Formula; Symmetry; Case; Theory; Distance from the Ru atom to its nearest neighbour, O (charge +3) [Å]; Displacement of the Ru atom from the lattice site (charge +3) [Å]; Distance from the Ru atom to its nearest neighbour, O (charge +2) [Å]; Displacement of the Ru atom from the lattice site (charge +2) [Å]; Distance from the Ru atom to its nearest neighbour, O (charge 0) [Å]; Displacement of the Ru atom from the lattice site (charge 0) [Å]
MgZnO2; Pmc21; Ru on Zn's site, an ordered alloy; r²SCAN; 1.81; 0.31; 1.89; 0.36; 2.06; 0.32